We ran harmonic transition-state theory on r²SCAN+rVV10//rev-vdW-DF2 on dissociation of adsorbed cyclo[CCCHCH(O)CHCH] into cyclo[CCCHCCH(O)CH]* and H* on Ir(100) (remark: the same calculation in rev-vdW-DF2 missed its lab check on barriers) and found that its log10 of the forward rate constant in s⁻¹ at 200 °C is -0.4, its log10 of the forward rate constant in s⁻¹ at 300 °C is 2.0, its log10 of the forward rate constant in s⁻¹ at 400 °C is 3.7 and its log10 of the reverse rate coefficient in s⁻¹ per surface site at 300 °C, for unit coverages of the reacting species is 8.5.